compound, symmetry, case, theory, result
HfSi2, C2/c, "In substituting for Hf, 1 in 10", r2SCAN meta-GGA, mean density of states in a window of roughly ±0.4 eV centred on EF 0.268 states/eV per atom
orthorhombic Sc3FeRu2Si3, Amm2, -, DFT-LDA, mean density of states in a window of roughly ±0.4 eV centred on EF 0.415 states/eV per atom; spin polarization near EF -1.85 %; largest local magnetic moment (spin contribution) 0.392 Bohr magnetons; ΔE_mix vs. P-62m ScRuSi and P-62m ScFeSi 0.796 meV/atom
monoclinic HfNb2C2, C2/m, "Mo_Nb, 1 in 14", DFT (PBEsol), mean density of states in a window of roughly ±0.4 eV centred on EF 0.319 states/eV per atom
orthorhombic Pt3Sn2, Cmcm, "V_Sn^{0} (8-fold site), 30-atom cell", DFT (PBEsol), mean density of states in a window of roughly ±0.4 eV centred on EF 0.404 states/eV per atom